{"formula": "Li2RuSnO6", "sg": "Pnn2, orthorhombic", "case": "(100) facet, 7.4 Å film", "xc": "PBEsol", "vacuum work function [eV]": 6.0}
{"formula": "HfPdCuGa", "sg": "F-43m, cubic", "case": "(110) facet, 8.8 Å film", "xc": "LDA", "vacuum work function [eV]": 4.4}
{"formula": "Sc3Ga2N5", "case": "(001) film, about 8 Å thick ({110} on the underlying cubic axes), with Sb for the outermost N", "xc": "PBEsol", "vacuum work function [eV]": 4.7}
{"formula": "YSc2Pd3", "sg": "P4/mmm, tetragonal", "case": "(110) facet, 7.1 Å film", "xc": "HSE06", "vacuum work function [eV]": 3.4}